Calculated properties

With vdW-DF2, we obtain for acetone adsorbed on W(110), with half a layer of O in threefold hollows (2×1) (molecular adsorbate, areal density 0.88 nm⁻²) (remark: not checked against measurements) an adsorption energy, defined as E(adsorbate/surface) − E(surface) − E(free adsorbate) of -0.79 eV. With r²SCAN + T-matrix and Boltzmann transport, we obtain for the Cu interstitial (Cu_i) in zinc blende GaAs (F-43m) (defect charge +1, carrier-phonon scattering not included) (remark: this method missed its lab check on dopants that give free carriers; the defect's scattering is probably a little low; rough, as an atom is too loosely held to be harmonic) a n_defect for a 10% reduction in κL at 300 K of 1.4e+19 per cm³ and a n_defect for a 50% reduction in κL at 300 K of 2.1e+20 per cm³. With LDA, we obtain for La-substituted wurtzite Al0.67Sc0.33N (16.7% cation-site substitution) (film orientation (0001), +3% biaxial strain, Al24Sc16La8N48 simulation cell, one quasi-random structure) (remark: the same calculation in HSE06 missed its lab check) a calculated band gap Eg (counting any defect levels) of 2.0 eV. With LC-ωPBE-D3(BJ)/SMD//B3LYP-D4, we obtain for the breaking of the Si-N bond by HF2⁻(aq) in SiN_x modeled as the cluster Si(OH)3-N(SiH3)2 (1 M etchant, 3 more waters treated explicitly, associative channel) (remark: this method missed its lab check; ωB97M-V's Si-N barriers are far below those from measured etch rates) a Gibbs free energy barrier at 25 °C (largest rise from the reactants or any preceding minimum) of 70.1 kJ mol⁻¹ and a log10 of the Eyring rate constant per bond (s⁻¹) at 25 °C and 1 M etchant of 0.5.